DFT results

[DFT (PBEsol)] V5WFe4 (P4/mmm): heat of formation = -0.1 eV/atom
[HSE06 hybrid DFT] Ga4Al4P5As3 (Pmm2): calculated direct band gap = 2.201 eV